Computed values

low-density amorphous InGaZnO4 (5.24 g/cm³), Zn atom (neighbours O at 1.91, 1.98 and 2.06 Å; nearest metal Ga at 2.83 Å; 2.35 Å from the defect) at an O vacancy holding one H (charge 0; as H on metal; the missing O was bonded to 2 In and 2 Zn; nearest metals In at 2.1 Å, Zn at 2.4 Å, In at 2.4 Å, Zn at 2.6 Å and Ga at 4.1 Å)
functional: r2SCAN
remark: a learned potential made the glass; this form is never the stable one in HSE06
atomic s spin population ρ_s in the PAW sphere: 0.015 electrons
l = 1 projected spin population in the atom's PAW augmentation sphere: 0.023 electrons
d component of the site-projected spin magnetisation (PAW sphere): 0.016 electrons